Calculated properties

formula & functional & remark & adatom binding energy relative to the free atom (negative = bound) [eV] \\
\hline
one Ti atom adsorbed on the Cu(110) slab with an applied equibiaxial tensile strain of 1.5% & r2SCAN+rVV10 & this method missed its lab check on metal adatoms; the adatom is metastable, as it's lower once it enters or rearranges the surface & -4.036 \\
single Pd atom adsorbed on W(100) & GGA-PBEsol & the same calculation in r2SCAN+rVV10 missed its lab check on metal adatoms & -5.312 \\